Formula  Space group  Theory  Remark  Result
ZrTiCu  I4mm, No. 107  LDA  doubtful: it includes the strain energy of another functional's geometry  heat of formation -0.10 eV atom⁻¹
SrCa₂NSb  P4/mmm, No. 123  PBEsol  -  G_H 48.14 GPa; VRH-averaged elastic modulus E 113.0 GPa; C11 123.9 GPa; C12 33.24 GPa; C13 19.87 GPa; C33 126.4 GPa
Lu₂AlNbO₇  Cm, No. 8  HSE06  -  lattice constant a 6.644 Å; lattice parameter b 9.215 Å; cell parameter along the c axis 5.199 Å
LiFeO₃  P1, No. 1  r²SCAN+rVV10  not the ground state  theoretical width of the largest electronic gap close to E_F 0.991 eV; theoretical occupied-unoccupied gap 0.991 eV